First-principles data

GGA-PBE run on Al2InGaS6 [R3] finished: computed band gap = 1.42 eV
r²SCAN run on Ge2 Ir1 Ni1 Pd2 [P-4m2, no. 115] finished: density of states within about 0.2 eV of the Fermi level = 0.336 states/eV per atom
GGA-PBEsol run on Ag2 Cu4 Ni1 Pt1 [P4/mmm, no. 123], +1.2% biaxial strain in the (001) plane finished: strain normal to the (001) plane = -1.735 %
MACE-MPA-0 (machine-learned potential) run on Co1 Li2 S4 Sn1 [Fmm2, no. 42] finished: shear modulus (Hill average) = 16.49 GPa, Young's modulus (Hill average) = 43.20 GPa, highest zone-centre vibration of the computed cell = 382.5 cm⁻¹, Poisson's ratio (Hill average) = 0.310, longitudinal speed of sound in a polycrystal = 4.358 km/s, transverse speed of sound in a polycrystal = 2.288 km/s